Computed values

Within r2SCAN meta-GGA, ordered Mg<sub>0.5</sub>Hg<sub>0.5</sub>S [Cm] is found to have a gap slope with pressure of 43.5 meV/GPa, a theoretical gap slope with log volume of -2.54 eV, a theoretical least direct gap slope with log volume of -2.54 eV and a hydrostatic bulk modulus of 58.5 GPa.
Within r2SCAN meta-GGA, Gd<sub>2</sub>OSe<sub>2</sub> [Pnma] is found to have a gap slope with pressure of -38.2 meV/GPa, a theoretical gap slope with log volume of 2.66 eV, a theoretical least direct gap slope with log volume of 2.66 eV, a log moment slope with log volume of 0.01 and a hydrostatic bulk modulus of 69.7 GPa.
PbBiO(PO4) [P-1] was studied in r2SCAN meta-GGA, where its gap slope with pressure equals -19.1 meV/GPa, its theoretical gap slope with log volume equals 0.80 eV and its hydrostatic bulk modulus equals 41.7 GPa.
K3Ir2O6 [R-3] was studied in r2SCAN meta-GGA, where its gap slope with pressure equals -27.1 meV/GPa, its theoretical gap slope with log volume equals 1.50 eV, its theoretical least direct gap slope with log volume equals 0.01 eV, its log moment slope with log volume equals -0.17 and its hydrostatic bulk modulus equals 55.2 GPa.
Within r2SCAN meta-GGA, O<sub>5</sub>Pb<sub>2</sub>Te [C2/c] is found to have a gap slope with pressure of 2.9 meV/GPa, a theoretical gap slope with log volume of -0.23 eV, a theoretical least direct gap slope with log volume of -0.25 eV and a hydrostatic bulk modulus of 78.3 GPa.
Within r²SCAN+rVV10, C<sub>4</sub>H<sub>2</sub>Ag<sub>2</sub>O<sub>4</sub> [P2<sub>1</sub>/c] is found to have a gap slope with pressure of -58.1 meV/GPa, a theoretical gap slope with log volume of 2.14 eV, a theoretical least direct gap slope with log volume of 1.74 eV and a hydrostatic bulk modulus of 36.9 GPa.
Ba<sub>2</sub>FInO<sub>3</sub> [P4/nmm] was studied in r2SCAN meta-GGA, where its gap slope with pressure equals 59.8 meV/GPa, its theoretical gap slope with log volume equals -5.40 eV, its theoretical least direct gap slope with log volume equals -7.40 eV and its hydrostatic bulk modulus equals 90.3 GPa.
Ba<sub>2</sub>Cu<sub>3</sub>F<sub>14</sub>Zn [C2/c] was studied in r2SCAN meta-GGA, where its gap slope with pressure equals -16.4 meV/GPa, its theoretical gap slope with log volume equals 1.17 eV, its theoretical least direct gap slope with log volume equals 1.22 eV, its log moment slope with log volume equals 0.03 and its hydrostatic bulk modulus equals 71.6 GPa.
Within r²SCAN+U, Mg2MnHfO6 [R3] is found to have a gap slope with pressure of 25.4 meV/GPa, a theoretical gap slope with log volume of -4.87 eV, a theoretical least direct gap slope with log volume of -4.39 eV, a log moment slope with log volume of 0.48 and a hydrostatic bulk modulus of 192 GPa.
Within r2SCAN meta-GGA, LaSbO4 [C2/c] is found to have a gap slope with pressure of 27.6 meV/GPa, a theoretical gap slope with log volume of -3.65 eV, a theoretical least direct gap slope with log volume of -3.55 eV and a hydrostatic bulk modulus of 132 GPa.
Within r²SCAN+U, Cl<sub>2</sub>Cs<sub>2</sub>MnO<sub>6</sub>V<sub>2</sub> [Cmm2] is found to have a gap slope with pressure of -83.0 meV/GPa, a theoretical gap slope with log volume of 1.24 eV, a theoretical least direct gap slope with log volume of 1.20 eV, a log moment slope with log volume of 0.11 and a hydrostatic bulk modulus of 14.9 GPa.
magnesium aluminum oxide (MgAl<sub>2</sub>O<sub>4</sub>) [P3m1] was studied in r2SCAN meta-GGA, where its gap slope with pressure equals 43.3 meV/GPa, its theoretical gap slope with log volume equals -8.64 eV, its theoretical least direct gap slope with log volume equals -8.63 eV and its hydrostatic bulk modulus equals 199 GPa. In experiments on MgAl2O4 (spinel, Fd-3m), the bulk modulus is 203.1 GPa (adiabatic).